DFT results

We ran HSE06 (partly with r²SCAN force constants) + T-matrix and Boltzmann transport on a Li-for-Zn substitution (Li<sub>Zn</sub>) in indium gallium zinc oxide (ZnInGaO<sub>4</sub>) (R3m) (single-mode RTA at T = 300 K, ordered approximant, net defect charge -1 e, 1×10²⁶ defects/m³, e-ph scattering omitted) (remark: the same calculation in r2SCAN missed its lab check on dopants that give free carriers; the defect's scattering is probably a little low; the real, disordered material conducts heat much less well) and found that its phonon frequency at 50% thermal conductivity accumulation is 1.7 THz and its phonon mean free path Λ corresponding to a normalized cumulative thermal conductivity of 50% is 210 nm.

We ran HISS + one-dimensional multiphonon theory with HSE06 coupling on interstitial B in zinc-blende SiGe (F-43m) (an ordered alloy, net spin 1 μB at charge 0 and 0 μB at charge -1, in a metastable form at charge 0) (remark: one charge is never the lowest (negative U); from an extrapolated curve; such values missed their lab check badly, and real capture can be far faster) and found that its direct multiphonon-emission cross section for conduction-band electron capture at 300 K, q = 0 is 3.8e-15 cm².